DFT results

Cu substituting for Ge (site 2 of 3) in SnGe3Te4 [Pm] (1 in 12) was studied in r2SCAN+rVV10, where its calculated largest spacing between adjacent energy levels near the Fermi level equals 0.342 eV and its calculated gap between the highest occupied and lowest unoccupied levels equals 0.000 eV.
A substitutional platinum impurity at the silver site in AgAu<sub>5</sub> [P-6m2, No. 187] (site fraction 1/4) was studied in WC (remark: doubtful), where its density of states N(E) averaged over approximately E<sub>F</sub> ± 0.4 eV equals 0.350 states/eV per atom.